| compound | symmetry | system | theory | remark | result | observed |
|---|---|---|---|---|---|---|
| ordered PbS0.8Se0.2 | R-3m | - | MACE-MPA-0 (machine-learned potential) | without LO-TO splitting | highest zone-center phonon 251 cm⁻¹ | - |
| ordered Ge0.1Si0.9 | R3m | Ga dopant on a Si site (Ga(Si)) (site 5 of 9), 1 in 36 | r²SCAN | doubtful | largest spin moment on one atom 0.042 μB | - |
| InAlN2 | - | (010) film, about 12 Å thick (on the ordered crystal's own axes) | GGA-PBEsol | - | ionization energy 5.22 eV | - |
| alpha-quartz silicon dioxide | P3_121 | (0001) surface plane, 7.4 Å film | GGA-PBEsol | - | electron affinity 4.92 eV | SiO2 (amorphous): electron affinity 0.9 eV (298 K) |
| fluorite CdF2 | Fm-3m | - | rSCAN | - | theoretical widest gap near the Fermi level 3.552 eV; theoretical gap between filled and empty levels 3.552 eV | band gap 8.0 eV (approximate value) |
| Tl3AsSe3 (thallium arsenic selenide) | R3m | (11-20) surface plane, 4.9 Å film | HSE06@PBE | - | theoretical smallest direct gap 2.400 eV | bulk Tl3AsSe3 (R3m): band gap 1.3 eV |
| SnSiGe2 | Pmn21 | (100) surface, 6.2 Å film, hydrogen-capped | GGA-PBEsol | - | surface energy relative to the bulk and H2 molecules 0.298 J/m² | - |
| TaAg2SbO6 | R-3 | - | DFT-LDA | - | theoretical band gap 1.47 eV | - |
| Hf2GeN4 | Imma | - | GGA-PBE | - | formation energy -0.86 eV per atom | - |
| C54 titanium disilicide | - | - | optB86b-vdW | - | density of states within about 0.4 eV of the Fermi level 0.360 states/eV per atom | - |
| rhombohedral aluminium carbide | - | neutral C vacancy defect (Vac(C)) (6-fold site), under +1.5% of biaxial strain in the (0001) plane, 49-atom cell, Al-rich | MACE-MPA-0 (machine-learned potential) | - | formation energy 0.98 eV | - |
| γ-InSe | R3m | Sn substituting for In (site 1 of 2), 1 in 14 | PET-OMAD-S+D3(BJ) (machine-learned potential) | - | substitution energy 0.64 eV | - |
| HgCdPbSeTe2 | Cm | - | GGA-PBEsol | doubtful: the cell and its end members may not have kept one structure | energy of mixing from PbCd2SeTe2 and PbHg2SeTe2 in the Cm structure 3.237 meV/atom | - |
| hexagonal WO3 | P6/mmm | - | AM05 | - | theoretical smallest direct gap 1.268 eV | WO3 (P21/c): smallest direct gap 3.5 eV (direct optical gap, photoelectrochemical) |
| montroydite (HgO) | Pnma | Cu substituting for Hg, 1 in 16 | rVV10 | - | net spin moment of the cell 1 μB; largest spin moment on one atom 0.517 μB | - |
| zinc blende boron phosphide | - | (110) surface plane, 6.4 Å film | GGA-PBEsol | - | surface energy 2.19 J/m² | - |
| AgNa5K2Se4 | Cm | - | GGA-PBE | - | hole mass (harmonic mean over directions) 1.321 m_e | - |
| IrVO4 | Cmmm | (100) surface plane, 9.4 Å film | RPBE | - | density of states within about 0.2 eV of the Fermi level 0.694 states/eV per atom | - |
| ordered InSe0.5S0.5 | P3m1 | ultrathin sheet, 1 layer | TPSS | - | theoretical band gap 1.88 eV | - |
| GaAl2Sb2As | P3m1 | Te substituting for Sb (next to 1 Al and 3 Ga), 1 in 8 | GGA-PBE | - | theoretical gap between filled and empty levels 0.000 eV | - |
| ordered In0.5Ga0.5Se | P6_3mc | ultrathin sheet, 4 layers | optB88-vdW | doubtful | ionization energy 5.85 eV | - |
| orthorhombic molybdenum nickel boride | - | (010) surface plane, 9.0 Å film | GGA-PBEsol | - | work function 5.07 eV | - |
| YNbO4 (yttrium niobate) | P2/c | (001) surface plane, 7.9 Å film | GGA-PBE | doubtful: it includes the strain energy of another functional's geometry | surface energy 0.80 J/m² | - |
| B2 ZrRu | Pm-3m | - | DFT-LDA | - | density of states within about 0.2 eV of the Fermi level 0.315 states/eV per atom; mean Fermi velocity 6.874 10⁵ m/s | - |